Simulation summary

1. reaction CH₂CH(a) → CH₂C(a) + H(a) on PtSi(011), Si termination, b < a < c axis convention: harmonic transition-state theory on rev-vdW-DF2 (remark: this method missed its lab check on barriers) log10 of the forward rate constant in s⁻¹ (200 °C) -7.0, log10 of the forward rate constant in s⁻¹ (300 °C) -3.4, log10 of the forward rate constant in s⁻¹ (400 °C) -0.9
2. CH₃CH₂C(O)CHCHCCH(ads) → CH₃CHC(O)CHCHCCH(ads) + H(ads) on the Mo(110) surface: harmonic transition-state theory on r2SCAN+rVV10//rev-vdW-DF2 (remark: the same calculation in rev-vdW-DF2 missed its lab check on barriers) log10 of the forward rate constant in s⁻¹ (200 °C) 8.6, log10 of the forward rate constant in s⁻¹ (300 °C) 9.3, log10 of the forward rate constant in s⁻¹ (400 °C) 9.8, log10 of the backward rate constant in s⁻¹ (300 °C, per site at unit coverages) 4.2, log10 of the reaction probability per collision from the gas (300 °C) 0.0
3. the reaction Al(Me-amd)Cl* → Al(Me-amd)* + Cl* on Al/Ir-terminated IrAl(110), Me-amd: N,N'-dimethylacetamidinate: harmonic transition-state theory on rev-vdW-DF2 (remark: this method missed its lab check on barriers) log10 of the forward rate constant in s⁻¹ (200 °C) 9.5, log10 of the forward rate constant in s⁻¹ (300 °C) 10.5, log10 of the forward rate constant in s⁻¹ (400 °C) 11.3, log10 of the backward rate constant in s⁻¹ (300 °C, per site at unit coverages) 9.7
4. reaction CoCp(CO)* → Co(CO)* + (Cp)* on Co(0001): harmonic transition-state theory on rev-vdW-DF2 (remark: this method missed its lab check on barriers; the saddle has no imaginary mode on a rigid slab; the barrier may be far too high, as the path may not begin at the reactant's lowest pose) log10 of the forward rate constant in s⁻¹ (200 °C) 6.7, log10 of the forward rate constant in s⁻¹ (300 °C) 7.8, log10 of the forward rate constant in s⁻¹ (400 °C) 8.6, log10 of the backward rate constant in s⁻¹ (300 °C, per site at unit coverages) 10.3